Simulation summary

BaMgBi2 in P4/nmm, (100) surface, 9.3 Å film by r²SCAN (remark: doubtful: it includes the strain energy of another functional's geometry) => γ_surf 0.54 J m-2
(100) tetragonal Rb₂KTcO₄ surface in I4̄, #82, film thickness 6.3 Å by GGA-PBEsol => γ_surf 0.23 J m-2
VPd2Zn in P4/mmm, (110) surface, 5.8 Å film by HSE06 (remark: doubtful: it includes the strain energy of another functional's geometry) => γ_surf 1.69 J m-2
(100) melilite-type Be₂Y₂SiO₇ surface, film thickness 3.6 Å by HISS (remark: doubtful: it includes the strain energy of another functional's geometry) => γ_surf 1.43 J m-2
(001) tetragonal RhGa₄ surface in P4̄2₁c, #114, film thickness 6.5 Å by GGA-PBEsol => γ_surf 1.21 J m-2
(112̄0) hexagonal NbCu₂ surface in P6/mmm, #191, film thickness 10.6 Å by r2SCAN+D3(BJ)-ATM => γ_surf 2.66 J m-2
Ti2RuNiGe2 in Pmn21, (110) surface, 9.7 Å film by HSE06 (remark: doubtful: it includes the strain energy of another functional's geometry) => γ_surf 1.99 J m-2
(112̄0) rhombohedral CaLaAsSe surface in R3m, #160, film thickness 12.8 Å by BEEF-vdW (remark: doubtful: it includes the strain energy of another functional's geometry) => γ_surf 0.97 J m-2
(100) tetragonal Ca₂Ag surface in I4/mcm, #140, film thickness 14.8 Å by GGA-PBEsol => γ_surf 0.71 J m-2
FrCuF3 in I4/mcm, (100) surface, 9.9 Å film by r²SCAN => γ_surf 0.24 J m-2
(101̄0) trigonal BaMg₂FeH₈ surface in P3̄m1, #164, film thickness 11.7 Å by GGA-PBEsol => γ_surf 0.53 J m-2
MgRuCoGe in F-43m, (110) surface, 10.4 Å film by SevenNet-l3i5 (machine-learned potential) => γ_surf 1.43 J m-2
BaAgBi in P63/mmc, (11-20) surface, 4.9 Å film by PET-OMAD-S (machine-learned potential) => γ_surf 0.59 J m-2
(112̄0) rhombohedral ordered In₀.₇₅Al₀.₂₅N surface in R3̄m, #166, film thickness 4.8 Å by vdW-DF3-opt1 (remark: doubtful: it includes the strain energy of another functional's geometry) => γ_surf 1.94 J m-2
AuBi2Sb in R-3m, (10-10) surface, 11.2 Å film by HSE06 (remark: doubtful: it includes the strain energy of another functional's geometry) => γ_surf 0.41 J m-2
(101̄0) trigonal SrAu₂AgZn₂ surface in P3̄m1, #164, film thickness 15.4 Å by GGA-PBEsol => γ_surf 1.12 J m-2
(112̄0) rhombohedral Ba₂Pd₆GeAs surface in R3̄m, #166, film thickness 10.0 Å by GGA-PBEsol => γ_surf 0.96 J m-2
La3CoBi in I4/mcm, (100) surface, 3.7 Å film by r²SCAN => γ_surf 0.86 J m-2
Y2Pt2Bi in P4/mbm, (100) surface, 3.9 Å film by r²SCAN => γ_surf 1.23 J m-2
(101̄0) trigonal Fe₅Sn surface in P3̄m1, #164, film thickness 14.2 Å by GGA-PBEsol => γ_surf 2.38 J m-2
(101̄0) hexagonal Mg₃La₃Pt₂Pd surface in P6̄2m, #189, film thickness 19.8 Å by HSE06 (remark: doubtful: it includes the strain energy of another functional's geometry) => γ_surf 1.03 J m-2
Y3C in Immm, (010) surface, 9.9 Å film by HSE12s (remark: doubtful: it includes the strain energy of another functional's geometry) => γ_surf 0.82 J m-2
(100) tetragonal Na₂HgSnSe₄ surface in I4̄, #82, film thickness 13.5 Å by AM05 (remark: doubtful: it includes the strain energy of another functional's geometry) => γ_surf 0.20 J m-2
(100) monoclinic Ga₅Al₇ surface in C2/m, #12, film thickness 13.1 Å by r²SCAN => γ_surf 0.67 J m-2
(100) orthorhombic ordered AlP₀.₅As₀.₅ surface in Pca2₁, #29, film thickness 10.2 Å by r²SCAN => γ_surf 0.70 J m-2
(010) orthorhombic ScTi₂N₃ surface in Immm, #71, film thickness 4.3 Å by PET-MAD-S 1.6 (machine-learned potential) => γ_surf 1.55 J m-2
WSnS3Se in Imm2, (110) surface, 15.3 Å film by MACE-MPA-0 (machine-learned potential) => γ_surf 0.25 J m-2
monoclinic scandium(III) telluride (Sc₂Te₃) in C2/c, #15, (010) surface plane, film thickness 6.1 Å by HSE06 => γ_surf 0.37 J m-2
(110) orthorhombic CaZnIn₄ surface in Cmcm, #63, film thickness 8.6 Å by HISS (remark: doubtful: it includes the strain energy of another functional's geometry) => γ_surf 0.58 J m-2
ZrCoPt2 in I4/mmm, (100) surface, 5.8 Å film by EAM (force field) => γ_surf 2.09 J m-2
(100) tetragonal Co₂WSi₂ surface in I4/mmm, #139, film thickness 5.3 Å by r2SCAN+rVV10 => γ_surf 2.83 J m-2
Cd5S3Te2 in Imm2, (100) surface, 4.3 Å film by LDA (remark: doubtful: it includes the strain energy of another functional's geometry) => γ_surf 0.35 J m-2